Simulation summary

bixbyite In2O3 in Ia-3, Si migration by the vacancy mechanism, path: the lowest for long-range travel, on In's site, paired with a vacancy of In, charge -2 by PBEsol (remark: a rival form or path lies close; not checked against measurements) -> migration volume (positive if pressure raises the barrier) -10.7 Å³, rate of change of the diffusion barrier with equibiaxial tensile strain in the (001) plane, lowest value over orientations -10 meV/%, maximum ∂Em/∂ε_biax over orientations, (001) plane, tensile strain positive 228 meV/%, min. dE_m/dε over orientations (uniaxial stress ∥ [110], tensile ε > 0) -10 meV/%, (∂Em/∂ε)_max over orientations, uniaxial stress along [110], tension positive 92 meV/%
gaseous Hacnac, name: 4-methylamino-3-penten-2-one by ωB97X-D3(BJ) -> lowest sum of Hirshfeld atomic charges over one CH3 group 0.04 e, maximum Hirshfeld partial charge among the CH3 groups 0.11 e, lowest Hirshfeld charge on any C atom not bonded to H 0.07 e, most positive Hirshfeld partial charge on any carbon atom not bound to hydrogen 0.12 e, Hirshfeld charge of the NH group 0.00 e, Hirshfeld charge of the CH group -0.12 e
the gas-phase ion-pair formation e⁻ + AlMeF2 → AlF2⁻ + CH3⁺ + e⁻ by CCSD(T)//ωB97X-D3(BJ) (remark: not checked against measurements) -> minimum energy thermochemically required for the reaction at 0 K 11.44 eV
the reaction (CH3)3CNH* + O* → (CH3)3CN* + OH* on Mo(110) by harmonic transition-state theory on optB88-vdW//rev-vdW-DF2 (remark: the same calculation in rev-vdW-DF2 missed its lab check on barriers) -> log10 of the forward rate coefficient in s⁻¹ per surface site at 200 °C, for unit coverages of the reactants 4.1, log10 of the forward rate coefficient in s⁻¹ per surface site at 300 °C, for unit coverages of the reactants 5.7, log10 of the forward rate coefficient in s⁻¹ per surface site at 400 °C, for unit coverages of the reactants 6.8, log₁₀(k_−1/s⁻¹), reverse step, per site with θ = 1 for each reacting adsorbate, T = 300 °C 5.0